{"compound": "AuAg9InBi", "space_group": "Pm", "method": "MACE-MPA-0 (machine-learned potential)", "cell volume per atom [Å³/atom]": 19}
{"compound": "Ni₂CoFeSi₈", "space_group": "P4mm", "method": "GFN1-xTB (tight binding)", "cell volume per atom [Å³/atom]": 14}